Relaxed structures from a DFT study of a free-standing (100) film of 6 cation layers cut from θ (C2/m) Al2O3; indexed on a 11.8 × 2.9 × 5.6 Å cell, 2×1 cell, with 5 H2O taken up on each face per 33 Å² cell

They can include metastable forms, forms that only their symmetry keeps from distorting, and reference structures, such as a clean host or a free molecule. Many lattices were held, and may come from another functional. Learned potentials proposed many of the starting structures, and made any amorphous part.

A film (24 Al, 20 H and 46 O atoms), relaxed in r2SCAN+rVV10:
90
Lattice="5.8074 0 0 0 5.6099 0 0 0 38.1" pbc="T T F"
H 4.486 1.497 6.985
H 3.966 0.301 7.919
O 4.534 1.17 7.887
O 3.094 4.726 7.93
H 2.215 5.092 8.171
H 0.079 0.34 8.535
H 3.162 3.99 8.598
H 5.454 2.282 9.006
H 3.193 1.999 9.142
O 0.801 5.542 9.058
H 0.461 4.672 9.35
H 1.222 2.705 9.411
O 2.697 2.696 9.59
O 0.196 2.843 9.583
H 1.286 0.895 10.463
O 1.392 1.227 11.388
O 4.352 1.467 11.4
Al 5.725 2.75 11.534
Al 2.955 2.755 11.451
O 1.432 3.859 11.547
O 4.348 4.008 11.463
Al 4.339 5.557 12.299
Al 1.43 5.351 12.443
O 2.909 5.52 13.328
O 5.762 5.511 13.338
O 2.881 2.609 13.373
O 5.789 2.611 13.401
Al 1.439 2.648 14.374
Al 4.327 2.656 14.373
O 1.435 4.211 15.183
O 4.332 4.194 15.224
Al 2.894 5.385 15.182
Al 5.777 5.38 15.185
O 1.435 1.135 15.339
O 4.333 1.138 15.344
O 2.882 5.562 17.096
O 5.789 5.56 17.094
O 2.882 2.486 17.235
O 5.79 2.485 17.234
Al 1.433 1.31 17.264
Al 4.336 1.315 17.265
Al 2.884 4.04 18.043
Al 5.788 4.038 18.043
O 1.432 4.092 19.023
O 4.336 4.091 19.023
O 1.431 1.178 19.125
O 4.336 1.178 19.124
Al 2.883 1.231 20.104
Al 5.787 1.231 20.105
O 2.883 2.784 20.913
O 5.79 2.784 20.913
Al 1.433 3.96 20.884
Al 4.336 3.955 20.882
O 2.883 5.319 21.053
O 5.79 5.319 21.053
O 1.435 4.134 22.808
O 4.335 4.132 22.803
O 4.338 1.074 22.925
O 1.433 1.058 22.968
Al 2.895 5.496 22.966
Al 5.779 5.495 22.965
Al 1.438 2.621 23.774
Al 4.333 2.613 23.772
O 2.885 2.658 24.766
O 5.79 2.667 24.754
O 2.909 5.365 24.817
O 5.765 5.354 24.816
Al 1.432 5.529 25.709
Al 4.337 5.314 25.849
O 1.412 1.419 26.586
Al 5.712 2.514 26.627
O 4.344 1.255 26.677
Al 2.948 2.506 26.675
O 4.343 3.796 26.752
O 1.456 4.056 26.779
H 1.627 4.389 27.692
O 2.664 2.414 28.541
O 0.167 2.538 28.567
H 1.2 2.561 28.729
H 2.531 0.743 28.84
H 3.267 2.931 29.086
H 5.501 3.208 29.103
O 2.248 5.423 29.073
H 3.01 4.986 29.493
H 5.619 1.163 29.707
H 0.918 0.186 30.055
O 4.412 4.046 30.238
H 4.973 4.904 30.334
O 0.04 0.5 30.389
H 4.358 3.657 31.115

A film (24 Al, 20 H and 46 O atoms), relaxed in r2SCAN+rVV10:
90
Lattice="5.8074 0 0 0 5.6099 0 0 0 37.6" pbc="T T F"
H 4.257 1.71 6.98
O 5.733 4.806 7.82
O 4.228 1.41 7.893
H 5.113 5.573 7.876
H 0.807 5.191 8.013
H 3.039 0.453 8.376
H 5.295 2.103 8.727
H 3.378 2.294 8.659
H 5.747 3.631 8.791
O 2.28 5.6 8.836
H 1.83 2.738 9.052
H 2.609 4.715 9.086
O 0.097 2.733 9.262
O 2.776 2.873 9.292
H 1.656 0.894 10.142
O 1.464 1.255 11.055
O 4.348 1.488 11.124
Al 2.971 2.774 11.224
Al 5.738 2.758 11.193
O 1.441 3.872 11.242
O 4.357 4.023 11.182
Al 4.353 5.574 12.008
Al 1.447 5.378 12.123
O 2.917 5.533 13.032
O 5.788 5.541 13.032
O 0.007 2.625 13.091
O 2.899 2.634 13.101
Al 1.45 2.67 14.088
Al 4.359 2.675 14.078
O 1.449 4.231 14.894
O 4.356 4.217 14.922
Al 2.911 5.403 14.887
Al 5.798 5.405 14.887
O 1.451 1.155 15.05
O 4.355 1.158 15.049
O 0 5.581 16.804
O 2.903 5.58 16.803
O 0.001 2.506 16.946
O 2.901 2.505 16.946
Al 1.451 1.329 16.976
Al 4.354 1.333 16.975
Al 2.903 4.059 17.755
Al 5.807 4.06 17.755
O 1.451 4.113 18.735
O 4.355 4.112 18.736
O 1.451 1.196 18.837
O 4.354 1.198 18.837
Al 2.902 1.249 19.818
Al 5.806 1.25 19.818
O 0.001 2.804 20.626
O 2.901 2.803 20.627
Al 1.451 3.979 20.598
Al 4.354 3.974 20.598
O 0.001 5.339 20.77
O 2.901 5.338 20.768
O 1.452 4.152 22.525
O 4.353 4.151 22.52
O 4.352 1.094 22.647
O 1.454 1.077 22.684
Al 2.912 5.513 22.684
Al 5.797 5.517 22.684
Al 1.456 2.639 23.492
Al 4.345 2.634 23.493
O 2.898 2.684 24.493
O 5.806 2.676 24.467
O 2.928 5.376 24.538
O 5.786 5.384 24.536
Al 1.455 5.543 25.433
Al 4.357 5.341 25.569
O 1.448 1.433 26.309
Al 5.734 2.527 26.332
O 4.351 1.279 26.409
Al 2.967 2.551 26.417
O 4.376 3.819 26.459
O 1.444 4.064 26.508
H 1.286 4.398 27.425
O 0.21 2.424 28.268
O 2.739 2.616 28.297
H 1.214 2.569 28.446
H 0.311 0.622 28.52
H 2.928 1.76 28.746
O 0.604 5.344 28.809
H 5.452 2.944 28.887
H 3.584 3.379 29.122
H 5.629 4.917 29.204
H 2.051 0.231 29.8
O 4.313 3.815 29.778
H 3.503 5.419 29.997
O 2.924 0.59 30.05
H 4.205 3.36 30.62
